First-principles data

When tetragonal BaCu2InS4 [I-42m, #121] is calculated with TPSS, the electronic DOS in a window of about ±0.2 eV centered on the Fermi energy is 0.422 states/eV per atom. We ran revTPSS on tetragonal CuInNi2 [P4/mmm, #123] (on the lattice of Pd2CuIn) and found that its electronic DOS in a window of about ±0.2 eV centered on the Fermi energy is 0.454 states/eV per atom, its mean carrier speed at the Fermi energy is 3.683 10⁵ m/s and its largest local spin magnetic moment μ_spin is 0.000 μ_B. When tetragonal GeTaTi [I4/mmm, #139] is calculated with DFT (PBEsol), the electronic DOS in a window of about ±0.2 eV centered on the Fermi energy is 0.554 states/eV per atom, the Hill-averaged shear modulus G_H is 39.67 GPa, the aggregate Young's modulus Y (VRH) is 109.8 GPa, the elastic modulus C11 is 190.0 GPa, the elastic modulus C12 is 187.9 GPa and the elastic modulus C13 is 86.42 GPa. We ran HISS on hexagonal LaZn3 [P6_3/mmc, #194] (on the lattice of LaAl3) and found that its electronic DOS in a window of about ±0.2 eV centered on the Fermi energy is 0.667 states/eV per atom. When tetragonal As2La2Ni [I4/mmm, #139] is calculated with HSE06 hybrid DFT, the electronic DOS in a window of about ±0.2 eV centered on the Fermi energy is 0.143 states/eV per atom, the elastic modulus C11 is 121.5 GPa, the elastic modulus C12 is 57.52 GPa, the elastic modulus C13 is 2.34 GPa, the elastic modulus C33 is 131.9 GPa and the elastic modulus C44 is -12.81 GPa. We ran r²SCAN+D3(BJ)-ATM on anti-CdCl2-type CY2 and found that its electronic DOS in a window of about ±0.2 eV centered on the Fermi energy is 0.767 states/eV per atom and its mean carrier speed at the Fermi energy is 2.299 10⁵ m/s. When tetragonal AsCa4Ge [P4/mmm, #123] (on the lattice of Ca4SnAs) is calculated with optB88-vdW, the electronic DOS in a window of about ±0.2 eV centered on the Fermi energy is 0.498 states/eV per atom. When tetragonal Ir2PtTi3 [P4/mmm, #123] (+2.4% biaxial strain in the (001) plane) is calculated with r2SCAN meta-GGA, the electronic DOS in a window of about ±0.2 eV centered on the Fermi energy is 1.035 states/eV per atom, the energy difference ΔE with respect to the unstrained lattice is 15.83 meV/atom and the half-trace of the in-plane stress tensor (compression negative) is 5.251 GPa. We ran DFT-LDA on orthorhombic CuIr2La2 [Immm, #71] and found that its electronic DOS in a window of about ±0.2 eV centered on the Fermi energy is 0.625 states/eV per atom. When orthorhombic SbSe2Y3 [Immm, #71] is calculated with r2SCAN meta-GGA, the electronic DOS in a window of about ±0.2 eV centered on the Fermi energy is 0.424 states/eV per atom. When monoclinic AlZn3 [C2/m, #12] (+1% biaxial strain in the (010) plane) is calculated with optB88-vdW, the electronic DOS in a window of about ±0.2 eV centered on the Fermi energy is 0.295 states/eV per atom and the mean carrier speed at the Fermi energy is 13.62 10⁵ m/s. We ran r2SCAN meta-GGA on tetragonal Ni2Si2Ti [P4/mbm, #127] (on the lattice of MoNi2Si2) and found that its electronic DOS in a window of about ±0.2 eV centered on the Fermi energy is 0.540 states/eV per atom and its spin polarization near the Fermi level is -1.45 %.